First-principles data

## Ni(CH₃CH(CH₃)NC(CH₂)NCH(CH₃)CH₃) adsorbed on Ni/Si-terminated NiSi(111)
rev-vdW-DF2 results
shortest bond from adsorbate Ni to surface Si: 2.22 Å
shortest bond from adsorbate C to surface Si: 2.03 Å
shortest bond from adsorbate N to surface Si: 1.75 Å
longest C-C bond length within the adsorbate: 1.53 Å
longest C-N bond length within the adsorbate: 1.50 Å
Ni-N bond length within the adsorbate: 2.00 Å